First-principles data

Within GGA-PBEsol, CuInO [P2<sub>1</sub>/m] (at p = 1.5 GPa) is found to have an atomic volume of 16 Å3/atom.